Simulation summary

PBE predicts that a neutral Ga vacancy (site 2 of 2) in Al3InGa2N6 (P1) (36-atom cell) has a net spin magnetic moment per cell of 3 Bohr magnetons and a largest atomic spin magnetic moment of 0.464 Bohr magnetons.
BLYP predicts that a neutral vacant N site (site 3 of 4) in alpha-Ge$_{3}$N$_{4}$ (periodic cell with 28 atoms) (remark: doubtful) has a net spin magnetic moment per cell of 0.466 Bohr magnetons and a largest atomic spin magnetic moment of 0.114 Bohr magnetons.
PW91 gives a neutral Zn vacancy in Zn2GaAl3O8 (R-3m) (28-atom cell) a net spin magnetic moment per cell of 2 Bohr magnetons and a largest atomic spin magnetic moment of 0.392 Bohr magnetons.
PBE gives Nb incorporated on the Hf sublattice in HfO$_{2}$ (No. 29) (site fraction 1/8) a net spin magnetic moment per cell of 1 Bohr magnetons and a largest atomic spin magnetic moment of 0.780 Bohr magnetons.
PBEsol gives a neutral vacant Mg site in orthorhombic MgSiN$_{2}$ (No. 33) (periodic cell with 32 atoms) a net spin magnetic moment per cell of 2 Bohr magnetons and a largest atomic spin magnetic moment of 0.279 Bohr magnetons.
PBE gives a neutral vacant Al site in Al$_{2}$YLaO$_{6}$ (No. 155) (periodic cell with 40 atoms) a net spin magnetic moment per cell of 2.999 Bohr magnetons and a largest atomic spin magnetic moment of 0.363 Bohr magnetons.
r²SCAN gives Sb incorporated on the Se sublattice in ordered MgS$_{0.5}$Se$_{0.5}$ (No. 115) (site fraction 1/8) a net spin magnetic moment per cell of 0.998 Bohr magnetons and a largest atomic spin magnetic moment of 0.286 Bohr magnetons.
PBE predicts that Hf incorporated on the Ta sublattice in Ta$_{2}$O$_{5}$ (No. 59) (x_Hf = 12.5%) (remark: doubtful: the moment doesn't fit the electron count, so bands are partly filled on this k-mesh) has a net spin magnetic moment per cell of 0.751 Bohr magnetons and a largest atomic spin magnetic moment of 0.160 Bohr magnetons.